| crystal | symmetry | system | theory | remark | result |
|---|---|---|---|---|---|
| rhombohedral Cr₃Cu₂SbS₈ | R3̄m | - | DFT (LDA) | - | mean density of states in a window of roughly ±0.4 eV centred on E_F 0.429 states/eV per atom; DOS spin polarization near E_F 58.02 %; maximum site-projected spin moment 2.553 μ_B |
| Mn5Si3-type Zr5Si3 | P63/mcm | - | HSE03 | - | mean density of states in a window of roughly ±0.4 eV centred on E_F 0.413 states/eV per atom |
| monoclinic Ga₇Cu₅Sc | C2 | neutral C at an interstitial site, calculated in a cell of 26 atoms | vdW-DF2 | - | mean density of states in a window of roughly ±0.4 eV centred on E_F 0.284 states/eV per atom |
| Pt4SSe7 | P3m1 | I substituting for Se (site 1 of 7), 1 in 21 | SOGGA | - | mean density of states in a window of roughly ±0.4 eV centred on E_F 0.298 states/eV per atom |
| monoclinic Ag₂Ba₄O | P2₁/m | neutral missing Ba atom (14-fold site), calculated in a cell of 28 atoms | hybrid DFT (HSE06) | - | mean density of states in a window of roughly ±0.4 eV centred on E_F 0.575 states/eV per atom |
| tetragonal Bi₈Ni₃Y₄ | P4̄m2 | - | MS-PBEl | - | mean density of states in a window of roughly ±0.4 eV centred on E_F 0.544 states/eV per atom |
| tetragonal Co₂Fe₉Mn | P4/mmm | Cr-for-Fe substitution (site 4 of 4), sublattice concentration 1/18 | DFT (r2SCAN) | doubtful | mean density of states in a window of roughly ±0.4 eV centred on E_F 0.569 states/eV per atom; DOS spin polarization near E_F -13.45 %; net μ_spin per cell 52.88 μ_B; maximum site-projected spin moment 2.747 μ_B |
| tetragonal Sc₅SiSe₄ | I4/m | - | WC | - | mean density of states in a window of roughly ±0.4 eV centred on E_F 0.495 states/eV per atom |
| monoclinic Ga₂Rh₄La₃ | C2/m | - | DFT (r2SCAN) | - | mean density of states in a window of roughly ±0.4 eV centred on E_F 0.587 states/eV per atom |
| CrPd6Ru2 | Immm | - | DFT-PBEsol | doubtful | mean density of states in a window of roughly ±0.4 eV centred on E_F 1.232 states/eV per atom; DOS spin polarization near E_F 16.41 %; maximum site-projected spin moment 2.377 μ_B |
| tetragonal Ag₂PdCa₃ | P4/mmm | - | hybrid DFT (HSE06) | - | mean density of states in a window of roughly ±0.4 eV centred on E_F 0.465 states/eV per atom |
| infinite-layer SrCuO2 | P4/mmm | Ag substituting for Cu, 1 in 8 | hybrid DFT (HSE06) | - | mean density of states in a window of roughly ±0.4 eV centred on E_F 0.136 states/eV per atom |
| monoclinic Mo₃TiTe₈ | Cm | neutral antisite Ti on the Mo sublattice (site 2 of 2), calculated in a cell of 24 atoms | DFT (LDA) | - | mean density of states in a window of roughly ±0.4 eV centred on E_F 0.486 states/eV per atom |
| tetragonal Ga₄ZnIr₃Ca₂ | P4̄m2 | - | SG4 | - | mean density of states in a window of roughly ±0.4 eV centred on E_F 0.464 states/eV per atom |
| rhombohedral Ag₂Pt₃ | R3̄m | - | DFT (r2SCAN) | - | mean density of states in a window of roughly ±0.4 eV centred on E_F 0.759 states/eV per atom |
| monoclinic AlPt₂Sc₃ | C2/m | Cd-for-Al substitution, sublattice concentration 1/6 | DFT (r2SCAN) | - | mean density of states in a window of roughly ±0.4 eV centred on E_F 0.579 states/eV per atom |